Simulation summary

SnS containing 10^18.4 Na atoms/cm³, grown at 300 °C and anion richness 1 (0 = anion-poor, 1 = anion-rich) / VASP (PBEsol with hybrid band edges) (remark: in holes, at the solubility limit) / log10 of the maximum achievable doping in cm⁻³ 19.70
WS$_2$ containing 10^20.1 Nb atoms/cm³, grown at 1100 °C and anion richness 0.8 (0 = anion-poor, 1 = anion-rich) / HSE06 defect energies with mass action (remark: in holes, at the solubility limit) / log10 of the maximum achievable doping in cm⁻³ 20.66